- MgO2Zn (Cm), -0.75% uniaxial strain parallel to [100]: rigid-ion Morse (force field) volume 11.8 Å³/atom